First-principles data

Compound, System, Functional, "d_min(K–Se), q = -1 [Å]", "Δr(K) from the lattice site, q = -1 [Å]"
clausthalite (PbSe), K on the Pb site, DD-RSH-CAM, 3.17, 0.00